First-principles data

hexagonal BaSr<sub>2</sub>Y<sub>6</sub>O<sub>12</sub> (P-6) by r²SCAN -> refractive index n<sub>⊥</sub> for polarisation normal to c 1.970, refractive index n<sub>c</sub> (E ∥ c) 1.994
orthorhombic BaSi<sub>2</sub>O<sub>5</sub> (barium disilicate) (Pnma), electron carriers by r²SCAN+SOC -> S at carrier concentration 1e+18 cm⁻³ and T = 600 K -494 μV/K, S at carrier concentration 1e+19 cm⁻³ and T = 600 K -298 μV/K, S at carrier concentration 1e+20 cm⁻³ and T = 600 K -125 μV/K